am-In2O3, O atom (bonded to 4 In at 2.18 to 2.37 Å), sample 4, generated by quenching, no defect introduced
functional: r²SCAN
remark: such values missed their lab check; a learned potential made the glass
¹⁷O QCC (C_Q): 3.42 MHz
EFG asymmetry parameter η: 0.65

methylated a-SiO2 slab modeling SiOCH, bearing 2.8 Si-CH3 groups and 1.4 OH groups per nm², bis(ethylcyclopentadienyl)ruthenium adsorbed on a full inhibitor layer of butylphosphonic acid (bound by BuPO3H2 + OH* → PC4H10O3* + H2O; 0.7 per nm²), simulation cell cross-section 1.45 nm²
functional: transition-state theory on optB88-vdW//r2SCAN+rVV10
remark: not checked against measurements; one patch of a glass that a learned potential made; the slab may have a lower form; with estimated vibrations
Arrhenius activation energy of molecular desorption at 250 °C: 1.05 eV
log10(k_des/s⁻¹) for molecular desorption at 150 °C: 5.7
log10(k_des/s⁻¹) for molecular desorption at 250 °C: 8.1
log10(k_des/s⁻¹) for molecular desorption at 350 °C: 9.7

a-InGaZnO4 at a low density of 4.75 g/cm³, In atom (with a share of the trapped electrons; neighbours O at 2.15, 2.15 and 2.22 Å; nearest metal Zn at 2.67 Å; 3.53 Å from the defect) at interstitial H (charge -1; as a hydroxyl; nearest metals Zn at 2.4 Å, In at 2.5 Å, Zn at 2.5 Å, Zn at 2.9 Å and Ga at 3.1 Å)
functional: HSE06 on r2SCAN geometries
remark: such values missed their lab check, which had only other elements; a learned potential made the glass; metals trap two of the electrons, and in HSE06 such forms are almost never as stable as charge +1
C_Q(¹¹⁵In): -314 MHz
EFG asymmetry parameter η: 0.54

amorphous gallium-zinc oxide (1:1 Ga:Zn), O atom (bonded to 1 Ga and 3 Zn at 1.94 to 2.05 Å), sample 1, generated by quenching, no defect introduced
functional: r2SCAN with semicore states
remark: such values missed their lab check; a learned potential made the glass; the sign means little, as η is near 1
¹⁷O QCC (C_Q): -1.88 MHz

Ge dangling bond back-bonded to three O atoms near the GeO2/Ge(001) interface, 3.7 Å into the amorphous GeO2 from interface 2, total charge +1, reaction: Ge-H + H on an anion → bare Ge + H2
functional: HISS
remark: one path at one site in one model; not checked against measurements
E_rel of the initial state (ref. neutral DB alone, H2(g) and one hole at the Ge VB edge): -1.47 eV
ΔETS relative to a lone neutral dangling bond, H2 gas and a hole at Ev of Ge: 0.09 eV
final-state energy relative to the isolated neutral dangling bond, gas-phase H2 and a hole at the Ge VBM: 0.06 eV

the gas-phase dissociative electron attachment e⁻ + BMe(PH3) → B(PH3) + CH3⁻
functional: B2GP-PLYP-D3(BJ)//ωB97X-D3(BJ)
remark: not checked against measurements; a ground state's spin is unsure
thermochemical threshold at 0 K: 3.72 eV

CoSi2 in Fm-3m, freestanding 1.24-nm-thick (100)-oriented thin film, thickness 9 atomic layers, two Si-terminated surfaces, plus an ordered top-side N adlayer, areal density 7.1 at./nm², T = 300 K, I ∥ [011]
functional: r²SCAN
remark: not checked against measurements
width-normalised ballistic conductance for a chemical potential shift of -0.2 eV: 9.67 G₀/nm
width-normalised ballistic conductance for a chemical potential shift of -0.1 eV: 9.41 G₀/nm
width-normalised ballistic conductance for a chemical potential shift of +0.1 eV: 8.58 G₀/nm
width-normalised ballistic conductance for a chemical potential shift of +0.2 eV: 8.96 G₀/nm

β-Ga2O3 in C2/m, vacancy of Ga, charge 0, spin 1/2, on the Ga site with 4 O at a mean 1.84 Å, about C1 symmetry
functional: r2SCAN on HSE06 geometries
remark: this charge is never the stable one
total spin-up minus spin-down population of the Ga atoms: 0.00 electrons
total spin-up minus spin-down population of the O atoms: 1.00 electrons

a 6-atom Cu cluster on bare rutile TiO2(110), unreacted with the surface
functional: PBEsol
remark: the same calculation in r2SCAN+rVV10 missed its lab check; depends on the slab's thickness
energy of the heaped or upright form less the flat-lying form: -0.03 eV

SiF3(OH)⁺ → SiF2(OH)⁺ + F (gas phase)
functional: ωB97M-V//ωB97X-D3(BJ)
remark: not checked against measurements
dissociation energy D_0: 2.41 eV

freestanding HfO2 membrane with (101) faces and 8 cation layers, derived from the polar oIII polymorph (Pca2_1), polar c axis, 3 NH substituting for O per face in a 36 Å² surface cell
functional: HSE06 on r2SCAN+rVV10 geometries
remark: not checked against measurements
polymorph energy of the bulk from which the slab was cut, measured from the monoclinic (P21/c) bulk: 72.4 meV per cation

the gas-phase ligand exchange MoCl4 + SiH3N(CH3)2 → Mo(N(CH3)2)Cl3 + SiH3Cl
functional: PW6B95-D3(BJ)//ωB97X-D3(BJ)
remark: not checked against measurements
ΔH of reaction at 298 K: -27.7 kJ/mol